Calculated properties

When Pt (111) (Fm-3m) on a ZrSe<sub>2</sub> (0001) (P-3m1) substrate is calculated with r2SCAN+rVV10 (remark: this method failed a lab check: work of separation), the work of separation is 1.08 J/m².
When V<sub>8</sub>N (110) (P4<sub>2</sub>/mnm) on a PdSe<sub>2</sub> (001) (Pbca) substrate is calculated with r2SCAN+rVV10 (remark: this method failed a lab check: work of separation), the work of separation is 3.91 J/m².
When Pm-3m TmTl(110) on Fm-3m Al(111) is calculated with r2SCAN+rVV10, the work of separation is 1.82 J/m², the shortest distance across is 2.80 Å and the contact potential is -0.239 eV.
When Xe (100) (Fm-3m) on a RuSb<sub>2</sub> (101) (Pnnm) substrate is calculated with r2SCAN+rVV10, the work of separation is 0.179 J/m², the shortest distance across is 3.90 Å and the interface dipole is -0.331 eV.
We ran r2SCAN+rVV10 on GaP (110) (F-43m) on a BaZrO<sub>3</sub> (100) (Pm-3m) substrate and found that its work of separation is 0.669 J/m², its shortest distance across is 1.90 Å and its interface dipole is 1.37 eV.
We ran r2SCAN+rVV10 on K<sub>2</sub>S<sub>3</sub> (100) (Cmc2<sub>1</sub>) on an InP (110) (F-43m) substrate and found that its work of separation is 0.692 J/m², its shortest distance across is 2.12 Å and its interface dipole is -0.324 eV.
When Sn (110) (I4<sub>1</sub>/amd) on an Ir<sub>3</sub>Si<sub>4</sub> (100) (Pnma) substrate, lattice match 2 is calculated with r2SCAN+rVV10, the work of separation is 2.26 J/m², the shortest distance across is 2.73 Å and the contact potential is -0.232 eV.
When P-4m2 InGaP2(100) [zincblende (110)] on Fm-3m PbS(100) is calculated with r2SCAN+rVV10, the work of separation is 0.459 J/m², the shortest distance across is 2.74 Å and the interface dipole is 0.929 eV.
When BaBiO<sub>3</sub> (010) (C2/m) on a TiO<sub>2</sub> (110) (P4<sub>2</sub>/mnm) substrate is calculated with r2SCAN+rVV10, the work of separation is 1.70 J/m², the shortest distance across is 1.79 Å and the interface dipole is -1.45 eV.
When I41/a NbO2(101) on Fd-3m Si(111) is calculated with r2SCAN+rVV10, the work of separation is 2.31 J/m², the shortest distance across is 1.69 Å and the interface dipole is -1.14 eV.
When Fm-3m PbS(111) on P-421m BaSe3(100) is calculated with r2SCAN+rVV10, the work of separation is 0.499 J/m², the shortest distance across is 2.31 Å and the interface dipole is -1.23 eV.
When Mg<sub>2</sub>Si (111) (Fm-3m) on a CuAlS<sub>2</sub> (110) (I-42d) substrate is calculated with r2SCAN+rVV10, the work of separation is 0.850 J/m², the shortest distance across is 2.31 Å and the interface dipole is -2.06 eV.